amorphous InGaZnO₄ surface with 6.9 OH groups per nm², band of the bend of OH bonded to Ga (the higher in wavenumber of 2 such; one mode per cell) at the reacting site before the step O-H* + HfCl4 → O-HfCl3* + HCl, 1.2 nm² cell by DFT-PBEsol (remark: such values missed their lab check in r2SCAN+rVV10; one small patch, and a learned potential made the glass) => harmonic frequency ω 1018 1/cm
amorphous In-Ga-Zn oxide (In:Ga:Zn = 3:1:2), H atom (neighbours In at 1.93 Å (which has 5 O), In at 2.05 Å (4 O); nearest O at 2.56 and 2.58 Å) at an O vacancy with one H 2.2 Å away (charge 0; as H on metal; the missing O was bonded to 2 In and 1 Ga; the metals nearest to the vacant site are Ga at 1.7 Å, In at 2.0 Å, In at 2.4 Å, Ga at 3.4 Å and Zn at 3.5 Å) by LAK on r²SCAN geometries (remark: not checked against measurements; a learned potential made the glass; this form is never the stable one in HSE06) => ¹H isotropic hyperfine coupling constant 114 MHz, A_min(¹H) (hyperfine principal value of smallest magnitude) 109 MHz, intermediate-magnitude principal value of the ¹H hyperfine tensor 110 MHz, strongest principal hyperfine coupling to the hydrogen-1 nucleus 122 MHz
w-AlN, substitutional Ti impurity at the Al site, net spin 1 μB at charge 0 and 2 μB at charge -1 by HISS + one-dimensional multiphonon theory with HSE06 coupling (remark: such values missed their lab check badly, and real capture can be far faster) => electron-capture cross section of the 0 charge state at 300 K, direct multiphonon process 3.5e-17 cm²
amorphous MgSiO3, reaction Si-O + H2 → Si-H + H-O of one molecule with one Si-O bond, at one 1.68 Å bond picked as typical, with the attacked Si bonded to 4 O, and the leaving O to 2 Si and 1 Mg at angles of 90° and 154° to the bond, before the molecule comes by r²SCAN+rVV10 (remark: a learned potential made the glass) => Bader charge on the attacked Si atom 3.23 e, partial charge (Bader) on the leaving O -1.66 e
tantalum nitride TaN in No. 187, Pᵢ migration, at rest P takes a site of N and pushes that atom out, in the fastest direction, within the (001) plane, under 1 bar each of PH3 and H2, as if the solution stayed dilute and no compound formed by RPBE + harmonic transition-state theory on rescaled r²SCAN geometries and vibrations (remark: not checked against measurements; the small cell strains the interstitial, raising its energy; the small cell strains the saddle, raising its energy; a lower path may have been missed) => log₁₀[Φ/(atoms m⁻¹ s⁻¹)] at 100 °C -116.9, log₁₀[Φ/(atoms m⁻¹ s⁻¹)] at 400 °C -54.5, log₁₀[Φ/(atoms m⁻¹ s⁻¹)] at 800 °C -25.5
titanium silicide TiSi in No. 62, substitutional Cr impurity at the Ti site by optB86b-vdW on r²SCAN geometries => μ(Cr) 1.42 μ_B
Cl-saturated (2×1) dimer surface of Si(100), one Cl per dimer atom, after 6.8 nm⁻² of Cl→F exchange, one impact of a neutral 25 eV Ar atom, incident along the normal, aimed at a point 0.1 Å from the highest Si atom, on a line that passes 0.59 Å from F 1.5 Å above the top and 0.10 Å from Si at the top, slab at 0 K, depths below the host's highest atom, negative above it by r²SCAN molecular dynamics (remark: one trajectory, not a mean) => projectile dNN (t = 63.8 fs) 2.25 Å, projectile dNN (t = 104.9 fs) 3.18 Å, projectile dNN (t = 146.2 fs) 2.76 Å, projectile dNN (t = 215.2 fs) 3.17 Å, projectile dNN (t = 248.2 fs) 3.54 Å
amorphous In-Zn mixed oxide with a molar In-to-Zn ratio of 1:1, In atom (bonded to 5 O; to 6 O without the defect; 2.35 Å from the defect) at an O vacancy with one H 3.6 Å away (charge -1; as H on metal; the missing O was bonded to 1 In and 3 Zn; the metals nearest to the vacant site are In at 2.0 Å, Zn at 2.1 Å, In at 2.4 Å, In at 2.6 Å and Zn at 3.1 Å) by DFT-r2SCAN (remark: not checked against measurements; a learned potential made the glass; it may ionize in a larger cell; metals trap two of the electrons, and in HSE06 such forms are almost never as stable as charge +1; without the cell's charged background, about 0.2 eV higher per unit of positive charge; with the core hole its sign may differ) => In 1s XPS binding energy shift (initial-state approximation) referenced to the mean of all In sites in the defect-free film -0.02 eV, In 1s binding energy shift in the initial-state approximation, relative to the same atom without the defect 0.35 eV
Zn_4/RuO₂(110) (clean surface), lowest heaped or upright form by DFT-PBEsol (remark: the slab's magnetism may be an artefact) => minimum Zn–Zn distance within the cluster 2.49 Å, closest contact with a surface O atom 1.87 Å, cluster charge by Bader (QTAIM) partitioning 1.75 e, net Hirshfeld spin moment of the cluster 0.0 μ_B, energy to detach the cluster from the support with its shape held frozen (positive if bound) 4.70 eV
lone Pt adatom on stepped Ag(111) at the B step (triangular microfacet) by DFT-PBEsol (remark: the adatom is metastable, as it's lower once it enters or rearranges the surface) => energy at the lower step edge relative to the terrace -1.008 eV
amorphous In-Zn mixed oxide with a molar In-to-Zn ratio of 1:3, O atom (bonded to 1 In and 2 Zn at 1.93 to 2.02 Å), defect-free, quenched sample 6 by r²SCAN with semicore states (remark: such values missed their lab check; a learned potential made the glass) => ¹⁷O quadrupole coupling C_Q (eQV_zz/h) 2.32 MHz
clean rutile SnO₂ (110) surface, ordered monolayer of the carboxylic acid C12H22O2 (R-COOH → RCOO* + H*, R = undec-10-enyl, H* on a surface anion), 2.33 molecules per nm², 1 per cell by rev-vdW-DF2 (remark: this kind of calculation missed its lab check; sensitive to the slab's thickness; such tilts were far too large) => angle between the chain axis and the surface normal 67 °
amorphous form of HfOF₂, reaction Hf* + F* + Zn(C2H5)2(g) → Hf(C2H5)* + ZnF(C2H5)(g) at a top Hf atom (originally bonded to 6 F), 1.39 nm² cell by r²SCAN+rVV10 (remark: not checked against measurements; a state may be metastable; one site of one small amorphous model) => ΔE_uptake of the ligand 1.08 eV
wet-etch step in which H₃PO₄ in water breaks the Sc-N bond of the ScN cluster model ScCl₂(H₂O)-NHSc(OH)₂(H₂O), 3 further explicit waters, etchant at 1 mol/L, a path on which the metal first binds the new group by PBE0-D3(BJ)/SMD//B3LYP-D4 (remark: this method missed its lab check; rough, as its top isn't a saddle; the metal has fewer neighbors than in many solids, so may react far more easily than its film; the metal may hold too few waters; ωB97M-V's barriers on metals are below measured ones; forms with a further bridge, which can be much lower, were left out) => maximum Gibbs energy rise from the reactants or any on- or off-path minimum to a later transition state at 25 °C 73.3 kJ mol⁻¹, log10 of the reaction rate per bond in 1/s from the Eyring equation at 25 °C with 1 M etchant -0.1
amorphous In-Zn oxide (In:Zn = 1:2), O atom (bonded to 2 In and 2 Zn; 2.08 Å from the defect) at an O vacancy holding two H (charge +2; as one H on metal and a hydroxyl; the missing O was bonded to 2 In and 2 Zn; nearest metals In at 2.1 Å, Zn at 2.1 Å, Zn at 2.4 Å, In at 2.8 Å and Zn at 3.0 Å) by LAK on r²SCAN geometries (remark: such values missed their lab check; a learned potential made the glass) => ¹⁷O quadrupole coupling C_Q (eQV_zz/h) 3.02 MHz
chlorine-assisted abstraction CH₃OH* + Cl* → CH₃O* + HCl* on Mo(321) precovered with 7.2 Cl per nm², 1.11 nm² cell by rev-vdW-DF2 (remark: this method missed its lab check on clean surfaces' barriers; the barrier may be too high, as the path starts above the reactants' lowest state) => ΔE‡ from the separately adsorbed reactants 1.08 eV, reverse activation barrier from the separately adsorbed products 0.24 eV
solid-state ZnBr₂, framework structure, space group I41/acd, 16 formula units per primitive cell by rev-vdW-DF2 (remark: this method missed its lab check on differences between like compounds; melting and decomposition are ignored; this functional's sublimation energies depend on the pseudopotentials) => log10(p_vap/Pa) at 25 °C -8.3, log10(p_vap/Pa) at 250 °C 1.1, log10(p_vap/Pa) at 300 °C 2.2, log10(p_vap/Pa) at 350 °C 3.0, T_sub(P_vap = 1 Torr) 572 K
ordered Ga₀.₇₅Al₀.₂₅P in No. 215, substitutional Ru impurity at the Al site, an ordered alloy by DD-RSH-CAM => maximum stable charge state, q_max 1 e, lower limit of the stable charge states -2 e
amorphous InGaZnO_x (In/Ga/Zn molar ratio 5/1/3), hydroxyl's O at interstitial H (charge +1) by LAK with a full core hole on r²SCAN geometries (remark: such values missed their lab check; a learned potential made the glass; some sites aren't minima in HSE06; some sites include a lasting rearrangement of the glass) => O K-edge XAS onset shift vs. the same atom without the defect (mean of 25 sites) 1.94 eV, shift of the O K-edge absorption threshold with respect to the same atom in the absence of the defect, minimum across 25 sites 1.47 eV, edge-onset shift ΔE in the O K-edge absorption spectrum versus the same atom in the defect-free host, highest of 25 sites 2.38 eV, SD (1σ) of the shift in O K-edge XANES onset energy over 25 sites 0.27 eV, O K-edge onset shift relative to the same atom without the defect, averaged over the 8 sites bonded to 2 In and 1 Zn 2.03 eV, mean O K-edge threshold shift with respect to the defect-free structure at the same site, 7 sites bonded to 3 In 1.81 eV
amorphous Ga-Zn mixed oxide with a molar Ga-to-Zn ratio of 1:1, O atom (bonded to 2 Ga and 1 Zn; 1.90 Å from the defect) at interstitial H (charge +1; as a hydroxyl; nearest metals Zn at 2.4 Å, Zn at 2.4 Å, Zn at 2.6 Å, Ga at 2.7 Å and Zn at 2.7 Å) by DFT-r2SCAN (remark: such values missed their lab check; a learned potential made the glass; includes a lasting rearrangement of the glass) => ¹⁷O quadrupole coupling C_Q (eQV_zz/h) 4.80 MHz, quadrupolar asymmetry parameter ηQ 0.54
(101)-oriented alpha-cristobalite SiO₂ with 4.9 Q3 Si-OH surface sites per nm², band of the O-H stretch of weakly hydrogen-bonded OH bonded to Si (one mode per cell) at the reacting site after the step O-Hf(OMe)3* + H2S → O-Hf(OMe)2(SH)* + MeOH (earlier: Hf(OMe)4 monomer binds at O-H and loses OMe as MeOH), 1.6 nm² cell by rev-vdW-DF2 (remark: not checked against measurements; the product may have lower forms) => infrared band strength per cell for out-of-plane polarisation 170 km/mol
AlN(0001) covered with H, neutral As atom on N's site, H on three top atoms in four, 1.00 nm² cell by r²SCAN+rVV10 (remark: this method missed its lab check; includes a rearrangement of the surface) => segregation energy from the sixth atomic layer to the second atomic layer (negative if favourable) -3.06 eV, segregation energy from the sixth atomic layer to the fourth atomic layer (negative if favourable) -0.61 eV
the aqueous cleavage of the Ti-N bond of TiF3-NHTi(OH)3 (a cluster model of the oxidised surface of a nitride of Ti) by water, 3 further explicit waters, in pure water, hydrolysis by r²SCAN-D4/SMD//B3LYP-D4 (remark: this method missed its lab check; includes the metal's uptake of water; the metal may hold too few waters; forms with a further bridge, which can be much lower, were left out) => G(reactant complex) − G(separated reactants) at 25 °C -89.2 kJ mol⁻¹, activation free energy ΔG‡ for breaking the Ti-N bond at 25 °C (referenced to infinitely separated reactants) -59.3 kJ mol⁻¹, product-complex free energy at 25 °C, referenced to the free reactants -149.0 kJ mol⁻¹
amorphous In-Zn mixed oxide with a molar In-to-Zn ratio of 2:1, nearest metal to an H on metal at an O vacancy holding one H (charge +1) by r²SCAN ΔSCF (remark: not checked against measurements; a learned potential made the glass; without the cell's charged background, about 0.2 eV higher per unit of positive charge; some sites include a lasting rearrangement of the glass) => ΔEB(Zn 2p) relative to the Zn average in the defect-free film (mean of 7 sites where the atom is Zn) 0.35 eV, min. ΔBE(Zn 2p) (7 Zn sites, vs. mean Zn BE of the defect-free film) -0.01 eV, XPS binding-energy shift of Zn 2p from the zinc average in the defect-free film (highest value among 7 sites where the probed atom is Zn) 0.84 eV